DFT results

Compound & Functional & Remark & Result \\
\hline
La0.5Y0.5Al0.5Ga0.5O3/NaTaO3 on NaTaO3(001) & a dielectric-dependent hybrid with spin–orbit coupling & this method failed a lab check: barrier for electrons & conduction band lineup (NaTaO₃ measured from La₀.₅Y₀.₅Al₀.₅Ga₀.₅O₃) -2.632 eV \\
AlAs/AlGaAs (Al content 37.5%) heterojunction grown on Al₀.₃₇₅Ga₀.₆₂₅As(110) & HSE06 with spin–orbit coupling & - & conduction band lineup (Al₀.₃₇₅Ga₀.₆₂₅As measured from AlAs) 0.186 eV; valence band lineup (AlAs measured from Al₀.₃₇₅Ga₀.₆₂₅As) -0.357 eV; calculated bandgap of AlAs 1.977 eV; calculated bandgap of Al₀.₃₇₅Ga₀.₆₂₅As 1.805 eV \\